DFT results

* alpha-Zr in #194, (101̄3) face: r²SCAN WF 3.50 eV [experiment: Zr (α, P63/mmc): work function = 4.05 eV]